Computed values

amorphous In-Ga-Zn oxide (In:Ga:Zn = 1:3:2), O atom (bonded to 2 In and 2 Ga at 1.90 to 2.47 Å), defect-free, quenched sample 6 / LAK on r²SCAN geometries (remark: such values missed their lab check; a learned potential made the glass) / ¹⁷O QCC (C_Q) -3.13 MHz